Simulation summary

According to PBE0-D3(BJ)//ωB97X-D3(BJ), the gas-phase dissociative electron attachment e⁻ + SiH3(NHtBu) → SiH3 + NHtBu⁻ (remark: not checked against measurements) has a 0 K thermochemical limit for the reaction of 3.30 eV.
According to r2SCAN on HSE06 geometries, a vacancy of O next to a vacancy of Sr in tetragonal SrTiO3 [I4/mcm] (charge +1, spin 1/2, on the O site with 4 Sr and 2 Ti at a mean 2.49 Å, about C1 symmetry, nucleus: O with 2 Ti at 1.95 to 1.98 Å and 2 Sr at 2.60 to 2.67 Å, 2.89 Å from the atom with the most spin, mean of 2 alike) (remark: this charge is never the stable one; some of the distortion may be the host's own; in a test radical the isotropic part was over 25% off the all-electron value) has a ¹⁷O hyperfine coupling (Axx + Ayy + Azz)/3 of -6.68 MHz and an anisotropic ¹⁷O hyperfine coupling constant b (A∥ = a + 2b) of -5.57 MHz.